Simulation summary

C54 TiSi$_{2}$ (011) twin boundary with C substituting for Si, 0.88 solute atoms per nm², with a the shortest axis and c the longest; RPBE (remark: not checked against measurements); segregation energy from the same sort of site in bulk TiSi2 (negative if bound) (most stable site): -0.60 eV